According to SevenNet-l3i5 (machine-learned potential), wurtzite AlSb (-0.5% equibiaxial strain in (0001)) has a strain energy Es of 0.402 meV/atom and an avg. in-plane stress (+ = tension) of -0.415 GPa.

At the PBE+D3(BJ) level, Sn4Se3S5 (Cm) (+0.75% biaxial strain in the (001) plane) shows a V/N of 24 Å^3/atom.